Pt4Al3Ga [Im-3m] by r²SCAN → density ρ 13.33 g cm⁻³, nearest-neighbor distance averaged over all atoms 2.661 Å, cell parameter a 6.144 Å, average nearest-neighbor distance around Al (CN = 8) 2.661 Å, average nearest-neighbor distance around Ga (CN = 8) 2.661 Å